Relaxed structures from a DFT study of interstitial H near the interface of amorphous Al2O3 on bixbyite In2O3(001)

They can include metastable forms and reference structures, such as a clean host or a free molecule. Learned potentials proposed many of the starting structures, and made any amorphous part.

A periodic cell (Al88HIn96O276, net moment 1 μB), relaxed in HSE06:
461
Lattice="10.1571 10.1571 0 -10.1571 10.1571 0 0 0 26.5713" pbc="T T T"
O -3.69 14.171 0.128
O -3.715 3.997 0.172
O 1.933 4.489 0.249
O 1.952 14.655 0.255
O -6.288 9.493 0.358
O 3.871 9.493 0.362
In -7.478 7.783 0.953
In 2.686 7.779 0.954
In -2.29 2.693 1.124
In 0.082 4.952 1.088
In -2.545 7.762 1.149
In 7.612 7.779 1.142
In 0.214 9.84 1.078
In -2.275 12.85 1.107
In 0.094 15.123 1.075
In 0.212 20.001 1.079
In 2.698 2.789 1.237
In 2.713 12.953 1.245
In -4.8 5.441 1.273
In 5.384 5.428 1.299
In -4.869 10.733 1.25
In 5.289 10.741 1.252
O -0.846 1.248 2.104
O 1.196 6.434 2.141
O -3.843 9.096 2.133
O 6.315 9.113 2.135
O -0.846 11.406 2.101
O 1.201 16.595 2.143
O -6 14.208 2.229
O 4.193 14.209 2.244
O -6.148 6.801 2.331
O 4.017 6.796 2.336
O -8.441 9.175 2.415
O 1.717 9.172 2.418
O -1.422 4.138 2.485
O -3.359 6.35 2.529
O -1.08 8.67 2.477
O -1.388 14.302 2.483
O -3.339 16.548 2.537
O -1.078 18.833 2.476
O -6.499 11.504 2.554
O 3.663 11.506 2.556
O -3.665 11.873 2.64
O 6.496 11.898 2.632
H -3.613 14.078 2.635
O 1.36 3.637 2.682
O 1.378 13.792 2.687
In 2.646 5.25 3.318
In -2.328 10.281 3.334
In 7.823 10.29 3.331
In 2.654 15.407 3.322
In -0.183 2.678 3.689
In -4.635 7.771 3.672
In 0.483 7.763 3.652
In 5.523 7.779 3.673
In -0.172 12.834 3.689
In 0.482 17.921 3.651
In -5.262 12.842 3.773
In 4.914 12.845 3.77
In -7.495 10.316 3.998
In 2.666 10.317 3.997
In -2.365 5.23 4.066
In -2.363 15.393 4.072
O 1.347 1.706 4.839
O -1.049 6.812 4.806
O -6.151 8.731 4.76
O 4.006 8.733 4.763
O 1.351 11.861 4.841
O 6.441 13.844 4.832
O -1.047 16.971 4.809
O 3.655 4.141 4.913
O 1.729 6.363 4.881
O -3.366 9.193 4.857
O 6.79 9.195 4.859
O -1.406 11.435 4.87
O 8.744 11.436 4.871
O -3.724 13.825 4.863
O 3.658 14.3 4.916
O 1.729 16.521 4.881
O -3.837 6.443 5.236
O 6.321 6.437 5.237
O -8.904 9.115 5.208
O 1.255 9.115 5.209
O -0.953 4.039 5.262
O -6.064 11.494 5.284
O 4.099 11.497 5.282
O -0.956 14.197 5.26
In 0.154 0.5 6.226
In -2.381 2.702 6.234
In 2.683 2.709 6.234
In 0.157 5.591 6.226
In -7.485 7.782 6.218
In -2.402 7.783 6.214
In 2.672 7.782 6.219
In 7.754 7.784 6.215
In -4.929 9.971 6.213
In 5.228 9.973 6.215
In 0.157 10.655 6.228
In -2.375 12.853 6.244
In 2.688 12.866 6.233
In 5.22 15.063 6.245
In 0.158 15.748 6.227
In -4.939 15.061 6.252
O 1.268 4.055 7.209
O -6.062 6.444 7.199
O 4.095 6.444 7.201
O -0.975 9.124 7.176
O -3.816 11.518 7.187
O 6.341 11.523 7.184
O 1.269 14.211 7.208
O -0.976 19.283 7.176
O -6.515 9.208 7.545
O 3.642 9.208 7.546
O -1.039 1.731 7.639
O -3.361 4.129 7.559
O -1.425 6.367 7.554
O 1.335 6.821 7.645
O -3.75 8.755 7.622
O 6.407 8.758 7.623
O -8.442 11.444 7.588
O 1.717 11.444 7.588
O -1.036 11.884 7.643
O -3.359 14.284 7.568
O -1.425 16.524 7.555
O 1.335 16.978 7.645
O -6.132 13.827 7.678
O 4.026 13.828 7.677
In 2.68 5.249 8.438
In -2.405 10.326 8.405
In 7.754 10.33 8.403
In 2.681 15.406 8.437
In 0.497 2.708 8.766
In -5.296 7.799 8.752
In -0.208 7.789 8.762
In 4.861 7.8 8.754
In -4.585 12.866 8.781
In 0.5 12.865 8.767
In 5.572 12.867 8.778
In -0.208 17.947 8.761
In -2.388 5.252 9.093
In -7.48 10.327 9.109
In 2.677 10.327 9.11
In -2.387 15.409 9.096
O -3.745 6.829 9.833
O 6.412 6.829 9.834
O -1.043 3.67 9.868
O 1.327 8.764 9.888
O -1.433 9.216 9.929
O 8.723 9.217 9.928
O -3.365 11.449 9.94
O 6.792 11.45 9.938
O -6.141 11.892 9.931
O 4.017 11.893 9.931
O -1.041 13.826 9.87
O 1.327 18.921 9.888
O 1.708 4.133 9.981
O 3.633 6.393 9.961
O 1.709 14.29 9.981
O 3.633 16.55 9.961
O -3.789 4.073 10.3
O -0.966 6.439 10.326
O -6.073 9.159 10.315
O 4.084 9.159 10.316
O -3.788 14.229 10.304
O -0.965 16.596 10.327
O 1.253 1.368 10.354
O 1.254 11.525 10.355
In -2.377 2.72 11.28
In 2.679 2.689 11.345
In 0.137 4.885 11.301
In -4.911 5.613 11.277
In 5.246 5.613 11.278
In -7.476 7.827 11.301
In -2.434 7.799 11.273
In 2.681 7.828 11.302
In 7.723 7.8 11.273
In 0.118 10.004 11.301
In -4.963 10.696 11.325
In 5.194 10.696 11.324
In 2.68 12.847 11.346
In -2.376 12.877 11.282
In 0.138 15.042 11.302
In 0.118 20.162 11.3
O -3.867 9.146 12.222
O 6.289 9.147 12.222
O -6.025 14.202 12.165
O 4.133 14.203 12.166
O 1.234 6.433 12.346
O 1.235 16.59 12.347
O -0.986 1.376 12.374
O -0.985 11.533 12.374
O -1.406 4.126 12.633
O -3.36 6.374 12.596
O -1.064 8.778 12.626
O -3.74 11.975 12.633
O 6.417 11.975 12.632
O -1.405 14.283 12.633
O -3.359 16.532 12.597
O -1.065 18.936 12.626
O 1.353 3.655 12.744
O -6.13 6.879 12.679
O 4.027 6.879 12.68
O -8.48 9.196 12.656
O 1.677 9.195 12.657
O 1.354 13.812 12.744
O -6.537 11.469 12.841
O 3.62 11.469 12.841
In 2.734 5.275 13.381
In -2.485 10.291 13.427
In 7.672 10.292 13.427
In 2.735 15.432 13.382
In 0.387 7.754 13.786
In 0.387 17.911 13.785
In -0.166 2.731 13.911
In -4.638 7.748 13.923
In 5.519 7.748 13.923
In -5.24 12.891 13.857
In -0.165 12.888 13.911
In 4.917 12.891 13.857
In -2.289 5.313 14.143
In -2.288 15.47 14.144
In -7.594 10.218 14.278
In 2.564 10.218 14.279
O 3.817 4.245 14.807
O 3.817 14.402 14.808
O -1.243 6.987 14.852
O -3.173 8.956 14.872
O 6.984 8.956 14.872
O -1.243 17.144 14.852
O -5.989 9.051 14.978
O 4.168 9.05 14.979
O 1.055 1.404 15.069
O -3.443 3.571 15.085
O 1.056 11.562 15.07
O -3.443 13.729 15.085
O -4.043 6.144 15.242
O 6.115 6.145 15.243
O 2.141 6.275 15.248
O -1.484 11.281 15.198
O 8.673 11.281 15.198
O -4.36 11.404 15.207
O 5.797 11.403 15.207
O 2.143 16.432 15.249
O -0.818 4.163 15.322
O -0.818 14.319 15.323
O 1.102 8.896 15.431
O 1.102 19.053 15.43
Al -2.907 12.159 15.787
Al 7.249 12.158 15.788
Al -2.158 8.068 15.942
Al 7.999 8.067 15.943
Al -0.019 0.168 16.084
Al -5.379 10.29 16.084
Al -0.018 10.326 16.085
Al 4.778 10.29 16.085
Al -4.132 4.741 16.25
O -6.821 11.309 16.245
O 3.336 11.309 16.247
Al 3.05 4.923 16.28
Al -4.132 14.898 16.251
Al 3.05 15.079 16.281
O 1.596 3.859 16.411
O 1.596 14.016 16.413
Al 1.915 2.081 16.716
Al 0.05 4.766 16.711
Al 1.664 7.287 16.664
Al 1.915 12.238 16.718
Al 0.05 14.922 16.713
Al 1.665 17.444 16.665
O -1.019 9.056 16.914
O -1.018 19.212 16.913
O -5.529 14.252 17.117
O 4.628 14.251 17.118
O 0.102 6.496 17.186
O 0.103 16.653 17.187
O -2.701 4.876 17.392
O -3.093 7.603 17.356
O 7.065 7.603 17.358
O -2.7 15.033 17.392
O 0.638 1.066 17.523
O 0.638 11.224 17.524
O 2.844 6.113 17.636
O -4.587 9.894 17.584
O 5.571 9.895 17.585
O -2.856 12.215 17.556
O 7.301 12.215 17.557
O 2.845 16.269 17.638
O 1.46 8.488 18.021
O 1.46 18.645 18.022
O -0.398 3.931 18.307
O -0.397 14.088 18.309
Al -2.163 3.474 18.408
Al -2.566 6.321 18.399
Al -0.296 8.136 18.354
Al -2.163 13.63 18.409
Al -2.566 16.477 18.4
Al -0.296 18.292 18.354
O 2.452 2.769 18.459
O 2.452 12.927 18.461
Al -4.303 8.295 18.576
Al 5.854 8.294 18.577
Al -5.987 13.358 18.557
Al 4.17 13.358 18.558
Al -3.65 10.97 18.716
Al 6.508 10.97 18.718
O -6.015 7.988 18.974
O 4.142 7.987 18.973
Al 1.095 3.584 19.34
Al -7.558 8.707 19.348
Al 2.6 8.707 19.347
Al -9.396 10.857 19.263
Al 0.762 10.859 19.265
Al 1.096 13.742 19.343
Al 3.352 6.213 19.393
O -3.945 6.593 19.4
O 6.213 6.593 19.401
O -1.255 6.954 19.445
O -5.149 11.969 19.378
O 5.01 11.97 19.381
Al 3.357 16.372 19.393
O -1.255 17.11 19.446
O -3.337 9.407 19.594
O 6.82 9.407 19.596
O -0.417 9.537 19.6
O -0.417 19.692 19.6
O -3.222 3.905 19.722
O 4.289 4.564 19.654
O -3.223 14.062 19.721
O 4.29 14.721 19.655
O -7.699 10.415 19.761
O 2.459 10.415 19.762
O -2.441 11.599 20.044
O 7.717 11.6 20.047
O 0.301 2.188 20.154
O 1.88 4.879 20.236
O 0.302 12.346 20.158
O 1.882 15.032 20.245
O 2.115 7.323 20.305
O 2.116 17.478 20.305
Al -4.212 5.313 20.594
Al -4.213 15.47 20.594
Al -1.917 9.833 20.653
Al 8.24 9.83 20.655
Al -6.226 11.173 20.773
Al 3.931 11.173 20.776
Al -3.668 12.725 20.917
Al 6.487 12.725 20.918
O -5.869 6.261 21.213
O 4.287 6.26 21.214
Al -1.588 6.784 21.25
Al -1.589 16.939 21.251
Al 3.692 4.245 21.413
Al 3.691 14.403 21.413
Al -0.901 2.262 21.545
O -7.057 12.637 21.506
O 3.1 12.637 21.508
Al 1.67 6.163 21.636
Al -0.896 12.422 21.552
Al 1.669 16.319 21.638
O -2.845 5.677 21.731
O -4.624 11.386 21.734
O 5.532 11.388 21.738
O -2.846 15.833 21.732
O -2.257 8.373 21.795
O 7.9 8.37 21.798
O -6.416 9.501 21.779
O 3.741 9.501 21.78
O -4.707 14.105 21.786
O 5.45 14.106 21.787
O -0.099 6.12 21.993
O -0.975 10.693 22.012
O 9.182 10.691 22.011
O -0.1 16.275 21.996
O -2.401 2.944 22.109
O -2.398 13.104 22.107
Al -6.168 7.72 22.193
Al 3.991 7.719 22.195
O 0.142 3.391 22.48
O 0.147 13.547 22.491
O 2.485 4.675 22.674
O 2.492 14.833 22.682
Al 1.819 2.862 22.8
Al 1.825 13.019 22.806
O 2.407 7.35 22.867
O -8.659 11.135 22.946
O 2.406 17.508 22.867
O 1.501 11.136 22.95
Al -3.211 4.243 23.084
Al -3.212 14.402 23.083
Al -7.215 10.163 23.206
Al 2.945 10.162 23.209
Al -3.211 8.307 23.338
Al 6.945 8.303 23.343
Al 0.011 0.088 23.402
Al -0.186 4.957 23.391
Al 0.013 10.246 23.403
Al -0.189 15.114 23.396
O -4.928 7.739 23.482
O 5.227 7.739 23.485
Al -4.423 11.356 23.478
Al 5.735 11.357 23.482
O 0.124 8.588 23.964
O -3.252 10.034 23.982
O 6.906 10.033 23.982
O 0.121 18.742 23.963
O -6.042 11.087 24.129
O 4.117 11.086 24.132
O -1.713 4.696 24.16
O -4.019 5.397 24.177
O -3.992 12.895 24.167
O 6.167 12.897 24.174
O -1.716 14.851 24.163
O -4.025 15.553 24.177
O -2.198 7.41 24.44
O -2.205 17.56 24.448
Al 1.769 7.711 24.545
Al 1.768 17.869 24.545
O 1.636 3.162 24.58
O 0.867 5.882 24.553
O 1.649 13.316 24.587
O 0.869 16.035 24.557
O -7.651 9.361 24.66
O 2.509 9.359 24.663
O -0.662 1.065 24.781
O -0.661 11.222 24.784
Al -5.32 6.357 24.896
Al 4.833 6.353 24.904
Al 2.318 4.866 25.146
Al 2.327 15.024 25.145
Al -2.649 5.835 25.242
O 4.097 4.59 25.275
O 4.108 14.751 25.285
Al -2.658 15.978 25.256
Al -0.694 7.797 25.403
Al -2.225 10.516 25.378
Al 7.931 10.519 25.377
Al -0.697 17.95 25.401
O 3.144 6.823 25.469
O 3.147 16.98 25.462
Al 0.466 2.267 25.576
Al 0.475 12.419 25.576
Al -4.896 13.441 25.569
Al 5.265 13.437 25.582
Al -6.925 10.644 25.753
Al 3.232 10.641 25.757
O -4.124 6.725 26.294
O 6.027 6.718 26.305
O 0.889 8.09 26.336
O -1.534 9.163 26.322
O 8.625 9.165 26.318
O 0.889 18.244 26.333
O -5.936 12.176 26.438
O 4.217 12.175 26.44
O -1.359 6.359 26.541
O -8.565 11.344 26.531
O -3.203 11.327 26.532
O 1.594 11.34 26.535
O 6.951 11.326 26.529
O -1.358 16.516 26.545
O -0.58 3.227 26.566
O -0.565 13.389 26.561

A periodic cell (Al88HIn96O276, charge -1), relaxed in HSE06:
461
Lattice="10.1571 10.1571 0 -10.1571 10.1571 0 0 0 26.5713" pbc="T T T"
O -0.593 3.238 0.033
O 6.922 11.303 0.024
O -0.492 13.39 0.005
O -3.421 14.379 0.009
O -1.313 16.51 0.024
O -3.724 3.982 0.21
O 1.99 4.476 0.155
O -6.302 9.566 0.305
O 1.99 14.715 0.274
O 3.893 9.463 0.372
In -7.46 7.827 0.92
In 2.672 7.799 1.027
In 0.202 20.015 1.042
In -2.297 2.699 1.148
In 0.13 4.93 1.081
In -2.536 7.775 1.122
In 0.219 9.846 1.075
In -2.255 12.904 1.066
In 0.118 15.135 1.088
In 2.8 2.832 1.193
In 5.342 5.438 1.242
In 7.611 7.778 1.173
In -4.848 10.811 1.175
In 2.721 12.985 1.236
In -4.8 5.461 1.259
In 5.277 10.737 1.298
O -0.836 1.246 2.095
O 1.208 6.424 2.145
O -3.842 9.139 2.093
O -0.82 11.416 2.099
O 1.214 16.628 2.143
O 6.312 9.115 2.183
O -6.142 6.836 2.303
O -5.934 14.218 2.342
O 4.2 14.233 2.257
O 3.999 6.817 2.367
O -8.445 9.213 2.383
O 1.71 9.185 2.442
O -1.405 4.141 2.503
O -3.353 6.373 2.52
O -1.079 8.676 2.473
O -6.471 11.51 2.531
O -1.393 14.305 2.486
O -3.379 16.498 2.531
O -1.078 18.844 2.486
O 1.392 3.647 2.624
O 3.652 11.52 2.565
O -3.64 11.949 2.597
O 6.497 11.903 2.67
O 1.386 13.812 2.687
In 2.672 5.241 3.348
In -2.338 10.321 3.289
In 7.828 10.292 3.343
In 2.662 15.435 3.308
In -4.623 7.807 3.639
In 0.485 17.94 3.642
In -0.157 2.693 3.666
In 0.475 7.766 3.654
In 5.52 7.766 3.685
In -0.176 12.846 3.674
In -5.224 12.836 3.778
In 4.909 12.862 3.779
In -7.483 10.336 3.965
In 2.662 10.332 4.014
In -2.364 5.243 4.057
In -2.366 15.388 4.056
O -6.147 8.742 4.746
O 1.36 1.723 4.825
O -1.049 6.82 4.806
O 4.007 8.744 4.773
O -3.363 9.217 4.834
O 1.346 11.876 4.844
O -3.711 13.849 4.848
O 6.443 13.863 4.833
O -1.046 16.977 4.802
O 1.724 6.372 4.883
O 6.796 9.2 4.878
O -1.414 11.445 4.862
O 8.761 11.45 4.862
O 3.654 14.316 4.92
O 1.734 16.534 4.877
O 3.65 4.15 4.962
O 6.324 6.446 5.247
O -3.84 6.464 5.223
O -8.895 9.132 5.189
O 1.25 9.123 5.218
O -0.944 4.047 5.259
O -6.056 11.5 5.277
O 4.095 11.51 5.291
O -0.949 14.204 5.261
In 0.159 0.508 6.21
In -2.375 2.712 6.222
In 2.692 2.712 6.239
In 0.155 5.596 6.229
In -7.481 7.794 6.205
In -2.405 7.799 6.197
In 2.67 7.789 6.222
In 7.758 7.786 6.215
In -4.925 9.977 6.2
In 5.23 9.977 6.215
In 0.146 10.668 6.22
In -2.375 12.864 6.232
In 2.682 12.882 6.234
In 5.221 15.081 6.238
In 0.159 15.758 6.216
In -4.934 15.065 6.255
O 1.269 4.059 7.21
O -6.063 6.454 7.198
O 4.094 6.451 7.204
O -0.98 9.135 7.176
O -3.815 11.527 7.184
O 6.346 11.531 7.173
O 1.264 14.221 7.214
O -0.967 19.288 7.171
O -1.431 6.379 7.547
O -6.515 9.215 7.539
O -1.038 1.733 7.628
O -3.363 4.136 7.551
O -3.751 8.764 7.613
O 6.409 8.762 7.631
O 3.641 9.215 7.551
O -8.441 11.445 7.579
O 1.711 11.453 7.59
O -1.041 11.895 7.642
O -3.356 14.287 7.57
O -1.424 16.528 7.559
O 1.336 16.988 7.637
O 1.332 6.827 7.65
O -6.128 13.831 7.697
O 4.023 13.84 7.677
In 2.681 5.251 8.437
In -2.405 10.333 8.402
In 7.758 10.332 8.394
In 2.675 15.413 8.435
In -5.298 7.806 8.746
In 0.495 2.709 8.755
In -0.214 7.797 8.76
In 4.862 7.803 8.754
In -4.581 12.867 8.783
In 0.496 12.869 8.77
In 5.567 12.87 8.766
In -0.211 17.947 8.76
In -2.399 5.261 9.082
In -7.484 10.324 9.104
In 2.671 10.332 9.108
In -2.386 15.409 9.099
O -1.052 3.67 9.848
O -3.751 6.838 9.83
O 6.411 6.828 9.839
O 1.322 8.771 9.895
O -1.436 9.222 9.932
O 8.719 9.213 9.927
O -3.365 11.45 9.942
O 6.786 11.449 9.922
O -6.142 11.885 9.927
O 4.011 11.896 9.928
O -1.042 13.824 9.883
O 1.324 18.919 9.885
O 1.704 4.127 9.973
O 3.634 6.394 9.961
O 1.704 14.292 9.988
O 3.626 16.554 9.958
O 1.244 1.363 10.345
O -3.799 4.077 10.289
O -0.98 6.441 10.314
O -6.076 9.157 10.314
O 4.078 9.161 10.315
O -3.783 14.229 10.309
O -0.968 16.594 10.334
O 1.245 11.523 10.363
In -2.385 2.718 11.263
In 2.673 2.679 11.334
In 0.123 4.88 11.28
In -4.92 5.615 11.268
In 5.245 5.61 11.278
In -7.483 7.827 11.301
In -2.433 7.801 11.275
In 2.679 7.83 11.299
In 7.716 7.795 11.281
In 0.119 9.997 11.319
In -4.964 10.695 11.325
In 5.191 10.696 11.316
In 2.671 12.845 11.348
In -2.375 12.874 11.292
In 0.132 15.038 11.316
In 0.108 20.157 11.3
O -6.032 14.195 12.15
O -3.865 9.149 12.225
O 6.281 9.144 12.222
O 4.124 14.206 12.165
O 1.225 6.432 12.292
O -1.003 1.367 12.366
O -0.985 11.527 12.394
O 1.228 16.586 12.354
O -1.421 4.126 12.606
O -3.372 6.376 12.586
O -1.056 8.767 12.638
O -8.49 9.192 12.648
O -3.741 11.976 12.634
O 6.406 11.978 12.606
O -3.368 16.521 12.609
O -1.075 18.93 12.631
O 1.337 3.645 12.723
O -6.139 6.878 12.677
O 4.02 6.875 12.68
O 1.678 9.178 12.689
O -1.407 14.277 12.657
O -6.54 11.465 12.833
O 3.605 11.465 12.838
O 1.347 13.806 12.76
In 2.71 5.268 13.336
In -2.485 10.287 13.442
In 7.65 10.286 13.438
In 2.732 15.433 13.39
In 0.405 7.712 13.797
In 4.909 12.891 13.839
In 0.368 17.902 13.789
In -0.179 2.717 13.892
In 5.511 7.73 13.935
In -4.646 7.752 13.919
In -5.247 12.886 13.855
In -0.164 12.879 13.937
In -2.308 5.309 14.125
In -2.309 15.451 14.17
In -7.606 10.213 14.274
In 2.576 10.211 14.298
O 3.795 4.253 14.775
O -1.265 6.988 14.834
O 3.805 14.388 14.815
O 6.988 8.919 14.871
O -3.182 8.954 14.881
O -1.246 17.112 14.868
O 1.035 1.393 15.047
O 4.177 9.047 14.987
O -5.991 9.051 14.969
O -3.467 3.571 15.072
O 5.79 11.394 15.146
O 1.059 11.536 15.096
O -3.477 13.737 15.103
O -4.062 6.149 15.232
O 2.002 6.264 15.158
O -1.486 11.282 15.219
O 8.652 11.267 15.199
O -4.352 11.398 15.192
O -0.846 4.159 15.274
O 6.105 6.139 15.275
O 2.135 16.408 15.258
O -0.85 14.277 15.367
O 1.095 19.042 15.415
O 1.105 8.869 15.481
Al -2.914 12.172 15.795
Al 7.226 12.152 15.777
Al -2.169 8.055 15.946
Al 7.984 8.03 15.963
Al -0.027 0.144 16.073
Al -5.381 10.295 16.071
Al -0.025 10.319 16.109
Al 4.813 10.285 16.089
Al -4.167 4.74 16.231
Al 3.004 4.896 16.217
O -6.829 11.31 16.197
O 3.353 11.287 16.278
Al -4.163 14.895 16.296
Al 3.032 15.057 16.293
O 1.56 3.842 16.397
O 1.579 13.989 16.445
Al 1.579 7.304 16.614
Al 1.922 2.072 16.715
Al 0.001 4.754 16.673
Al 1.663 17.409 16.678
Al 1.927 12.209 16.757
Al 0.018 14.879 16.761
O -1.031 9.048 16.921
O -1.02 19.179 16.908
O -5.586 14.244 17.131
O 4.611 14.238 17.12
O 0.035 6.478 17.157
O 0.108 16.613 17.209
O -2.757 4.902 17.381
O -3.105 7.621 17.372
O 7.08 7.567 17.403
O 0.655 1.036 17.495
O 2.801 6.15 17.484
O 5.784 9.979 17.492
O 7.272 12.262 17.537
O -2.751 15.019 17.457
O -4.608 9.918 17.587
O 0.652 11.182 17.557
O -2.902 12.23 17.557
O 2.861 16.259 17.644
O 1.436 18.622 18.006
O 1.407 8.371 18.128
O -0.486 3.862 18.21
Al -0.318 18.221 18.348
Al -2.23 3.502 18.395
Al -2.613 6.321 18.416
Al -0.358 8.121 18.379
O -0.429 14.048 18.359
O 2.445 2.803 18.473
O 2.454 12.908 18.488
Al -2.215 13.603 18.483
Al -2.665 16.445 18.503
Al -4.317 8.322 18.579
Al 5.904 8.372 18.554
Al 4.165 13.369 18.575
O 4.205 8.296 18.687
Al -3.684 10.999 18.723
Al 6.561 11.018 18.713
Al -6.002 13.451 18.675
O -6.031 8.009 18.946
Al 0.969 3.534 19.248
Al 2.96 5.892 19.212
Al -9.384 10.791 19.224
Al -7.591 8.676 19.34
Al 2.697 8.68 19.297
Al 0.75 10.808 19.303
O -3.997 6.607 19.403
O -5.176 11.999 19.435
O 5.024 11.988 19.396
Al 1.085 13.701 19.381
Al 3.446 16.429 19.385
O 6.167 6.681 19.539
O -1.297 6.939 19.465
O -1.283 17.049 19.472
O -3.381 9.439 19.615
O -0.465 9.52 19.621
O 6.845 9.469 19.615
O -0.418 19.637 19.588
O -3.26 3.941 19.729
O 4.221 4.744 19.666
O -7.695 10.376 19.717
O 4.256 14.746 19.66
O 2.435 10.368 19.796
O -3.331 14.079 19.751
O 1.492 5.075 19.861
O -2.445 11.639 19.999
O 7.762 11.678 20.041
O 0.288 2.11 20.077
O 0.312 12.306 20.197
O 2.09 17.41 20.25
O 2.541 7.236 20.357
O 1.854 14.93 20.358
Al -4.25 5.35 20.64
Al -1.954 9.848 20.673
Al 8.269 9.778 20.662
Al -4.365 15.482 20.666
Al -6.161 11.083 20.793
Al 3.92 11.15 20.779
Al 6.415 12.754 20.919
Al -3.666 12.713 20.953
O -5.872 6.323 21.217
Al -1.593 6.769 21.293
Al -1.63 16.878 21.275
Al -1.034 2.222 21.401
Al 3.63 14.393 21.405
Al 1.619 6.118 21.525
O 3.089 12.612 21.526
Al -0.847 12.425 21.6
Al 1.648 16.3 21.634
O 5.517 11.38 21.739
O -2.867 5.675 21.753
O 4.545 6.127 21.822
O 7.914 8.335 21.804
O -2.271 8.375 21.803
O -6.436 9.5 21.785
O 3.745 9.498 21.799
O -4.522 11.319 21.764
O 5.397 14.122 21.79
O -2.885 15.786 21.801
O -7.103 12.13 21.86
O -4.69 14.011 21.89
O -0.098 6.13 22.014
O -0.977 10.694 22.023
O 9.146 10.671 21.996
O -0.124 16.243 22.011
O -2.487 2.896 22.133
O -2.351 13.116 22.09
O 0.022 3.416 22.193
Al 3.968 7.726 22.217
O 2.304 4.598 22.284
Al -6.199 7.768 22.256
Al 1.657 2.854 22.639
Al 4.036 4.586 22.62
O 0.165 13.537 22.573
O 2.372 7.309 22.826
O 2.522 14.824 22.755
O 2.361 17.478 22.843
Al 1.855 13.028 22.863
O 1.517 11.137 23.001
Al -3.197 4.235 23.102
Al -7.238 10.519 23.073
Al -3.165 14.385 23.108
Al 2.976 10.181 23.224
O -8.858 11.273 23.209
Al -0.095 4.831 23.419
Al -3.203 8.316 23.361
Al 7.024 8.329 23.368
Al 0.019 10.255 23.411
Al -0.214 15.124 23.438
Al -0.102 0.114 23.463
O -4.915 7.73 23.51
Al -4.372 11.39 23.527
Al 5.762 11.373 23.481
O 5.267 7.921 23.559
O 0.166 8.618 23.978
O -3.219 10.033 24.02
O 6.944 10.051 23.994
O 0.066 18.757 23.975
O -1.677 4.677 24.148
O -3.993 5.389 24.204
O -5.977 11.139 24.167
O 4.142 11.1 24.151
O -3.908 12.941 24.195
O 6.159 12.905 24.207
O -1.759 14.855 24.191
O 3.741 4.132 24.322
O 1.146 3.503 24.364
O -2.159 7.407 24.431
O -4.212 15.481 24.377
Al 1.792 7.702 24.503
O -7.616 9.45 24.475
O -2.231 17.466 24.469
Al 1.785 17.989 24.492
O 0.843 6.024 24.567
O 1.709 13.312 24.64
O 0.824 16.042 24.595
O 2.609 9.301 24.652
O -0.771 1.087 24.846
O -0.636 11.232 24.791
Al -5.294 6.381 24.898
Al 5 6.769 24.936
Al 2.277 4.943 25.073
Al 2.337 15.074 25.143
Al -2.597 5.833 25.222
O 3.248 6.686 25.343
O 4.128 14.795 25.342
Al -0.619 7.734 25.382
Al -2.172 10.494 25.396
Al 7.889 10.497 25.444
Al -4.944 13.761 25.414
Al -2.678 15.838 25.436
O 3.148 17.031 25.42
Al -0.7 17.888 25.398
Al 0.393 2.332 25.498
Al 0.516 12.406 25.584
Al 5.259 13.449 25.606
Al -6.924 10.671 25.657
Al 3.259 10.626 25.768
O -4.095 6.749 26.297
O 0.975 8.081 26.337
O -1.461 9.13 26.31
O 8.615 9.127 26.327
O 0.921 18.321 26.302
H 4.362 4.812 26.418
O 6.101 6.923 26.356
O -8.513 11.477 26.373
O -5.828 12.345 26.422
O -1.325 6.346 26.54
O 1.619 11.306 26.532
O 4.216 12.173 26.461
O -3.11 11.311 26.565
